First-principles data

When the etch step (*O)3Si(CH3) + H2O(g) → (*O)2Si(CH3)(OH) + *OH (H2O breaking the Si-O back bond) on amorphous SiO<sub>2</sub> with 4.1 × 10¹⁴ Si-CH<sub>3</sub> groups/cm² (four-coordinate Si site, Si-O = 1.62/1.64/1.67 Å and Si-C = 1.85 Å in the initial state, 1.62 Å bond dissociates, 1.45 nm² periodic cell) is calculated with rev-vdW-DF2//r²SCAN+rVV10 (remark: r2SCAN+rVV10 missed its lab check on barriers; may include the release of crowding strain; one patch of a glass that a learned potential made; one site of one small amorphous model), the E(TS) − E(adsorbed reactants) is 1.37 eV, the transition-state energy relative to the separated reactants is 1.03 eV and the activation energy of the reverse reaction is 0.76 eV.